Calculated properties

1. CH3CH2OH on Mo(110) in the presence of preadsorbed Cp (2.3 × 10¹⁴ cm⁻²), 1.75 nm² surface supercell: RPBE//rev-vdW-DF2 (remark: the same calculation in rev-vdW-DF2 missed its lab check on clean surfaces; the clean surface's cell may differ in width) adsorption energy penalty vs. the clean surface (positive = weaker binding) 0.50 eV
2. fluorinated monoclinic HfO2(-111), with 18.3 F per nm², then modified (O replaced by 2 F: 2.3 per nm²), recoil ejection of HfF4 from the surface, outward normal recoil on the HfF4 moiety as a whole, bridging ligands shared with neighbours included, surface coordination 3 Hf-F/2 F-Hf, Hf 1.52 Å down from the highest atom, 1.31 nm² surface cell, 0 K, 10.42 eV, one trajectory: r2SCAN molecular dynamics (remark: may be off, as the trajectory didn't conserve energy well) HfF4 height at 286.74 fs relative to its initial position 3.51 Å, HfF4 height at 398.74 fs relative to its initial position 4.01 Å, HfF4 height at 436.27 fs relative to its initial position 4.50 Å
3. the sublimation Al2(C5H10N)2(Me)4(s) → Al2(C5H10N)2(Me)4(g) (C5H10N has SMILES [NH-]C1CCCC1), molecular crystal, space group P41212, 4 formula units per primitive cell: r2SCAN+rVV10//rev-vdW-DF2 (remark: the same calculation in rev-vdW-DF2 missed its lab check on differences between like compounds) electronic energy change on sublimation (no vibrational terms) 125.7 kJ mol⁻¹, enthalpy of sublimation at 298 K 122.7 kJ mol⁻¹
4. amorphous mixed oxide of indium, gallium and zinc in the atomic proportions 1:2:1, O atom (bonded to 2 In and 1 Zn; to 3 In and 1 Zn without the defect; 2.49 Å from the defect) at an O vacancy (charge +2; the missing O was bonded to 1 In, 2 Ga and 1 Zn; nearest metals In at 2.2 Å, Ga at 2.3 Å, Ga at 2.3 Å, Zn at 2.4 Å and Ga at 3.2 Å): HSE06 on r2SCAN geometries (remark: such values missed their lab check; a learned potential made the glass; includes a lasting rearrangement of the glass) ¹⁷O NMR quadrupolar coupling parameter C_Q 4.44 MHz
5. wurtzite-type AlN with calcium substituted on 25% and tin on 25% of the cation sites, zero pressure, one Al24Ca12Sn12N48 SQS, single-domain state: DFT-PBEsol (remark: the same calculation in r2SCAN+rVV10 missed its lab check; the gap is narrow, which makes responses unsure) piezoelectric modulus d33 13.4 pm/V, piezoelectric modulus d31 -5.8 pm/V, piezoelectric modulus d15 -6.3 pm/V, effective thin-film piezoelectric constant d33,f, clamped in plane, along c 7.92 pm/V
6. the reaction Al(CH3)3* → Al(CH3)2* + CH3* on Al/Rh-terminated RhAl(110) precovered with 5.9 Cl per nm², 1.01 nm² cell: rev-vdW-DF2 (remark: this method missed its lab check on clean surfaces' barriers; the layer rearranges into a higher form than its reference, and a lower one may exist) reaction barrier measured from the adsorbed reactant 0.21 eV, reverse activation barrier from the separately adsorbed products 0.63 eV, TS energy vs. gas-phase reactant -0.69 eV
7. one water molecule incorporated either molecularly or dissociatively (two OH) in amorphous InGaO of composition In:Ga = 1:5, averaged over sites on void surfaces, E_F at the CBM, vs H₂O(g): DFT-r2SCAN (remark: a learned potential made the glass; not checked against measurements, and a related check on crystals missed; without dispersion) formation enthalpy, charge 0, dissociated into two hydroxyls -1.04 eV, formation energy, charge 0, as a whole molecule -0.63 eV
8. pristine C54 TiSi2(001), O atom (in C3CoO3; bonded to C, and to Ti of the surface; O-C 1.23 Å, O-surface Ti 2.11 Å) of reacted Co(CO)3(NO) (split into C3CoO3 (on Si and Ti), N (on Si and Ti) and O (on Si and Ti)), at a coverage of 0.64/nm²: RPBE ΔSCF on r2SCAN+rVV10 geometries (remark: not checked against measurements; the thin slab distorts; the surface is metastable, as it has a lower form; other products may be lower) ΔBE(O 1s) vs. O bonded to C in Co(CO)3(NO)(g) (adsorbate-free surface work function Φ added) -4.33 eV
9. defect complex V_O + 2 H near the heterointerface of an amorphous HfO2 film on amorphous SiO2, 1.5 Å from interface 1 on the amorphous SiO2 side: DFT-HSE06 (remark: one site in one model; not checked against measurements) dissociation energy into 2 separate interstitial H atoms 4.0 Å into amorphous SiO2 (positive if bound), Fermi level at midgap in amorphous HfO2 1.73 eV
10. amorphous Ga-Zn oxide (Ga:Zn = 1:5), O atom (bonded to 4 Zn; 3.70 Å from the defect) at an O vacancy holding two H (charge +2; as one H on metal and a hydroxyl; the missing O was bonded to 1 Ga and 3 Zn; nearest metals Ga at 1.7 Å, Zn at 2.1 Å, Zn at 2.1 Å, Zn at 2.3 Å and Zn at 3.4 Å): DFT-r2SCAN (remark: not checked against measurements; a learned potential made the glass; without the cell's charged background, about 0.2 eV higher per unit of positive charge; with the core hole its sign may differ) initial-state O 1s core-level binding energy shift relative to the O average in the defect-free film 0.43 eV, defect-induced initial-state shift in the O 1s binding energy of the same atom 0.14 eV
11. alpha-alumina, zinc incorporated on the aluminum sublattice neighboring zirconium incorporated on the aluminum sublattice, charge +1, spin 1/2, about C1 symmetry, nucleus: O with 3 Al at 1.86 to 1.94 Å and 1 Zn at 2.20 Å, 2.7 Å from the atom with the most spin: r2SCAN on HSE06 geometries eQV_zz/h at the ¹⁷O nucleus 2.39 MHz, spin-up minus spin-down electron count in the atom's Voronoi cell 0.029 electrons
12. 2H-aluminum nitride, magnesium incorporated on the aluminum sublattice neighboring yttrium incorporated on the aluminum sublattice, most favourable atomic arrangement for each defect charge: DFT-HSE06 (remark: not checked against measurements) lowest principal value of the elastic dipole tensor for q = -1, E_F = E_VBM (positive = expansive) 10.5 eV, elastic dipole tensor, middle principal component, q = -1, E_F at VBM, positive if the defect expands the lattice 29.7 eV, largest principal elastic dipole component, q = -1, Fermi level referenced to and set at the VBM (positive sign for lattice dilation) 30.8 eV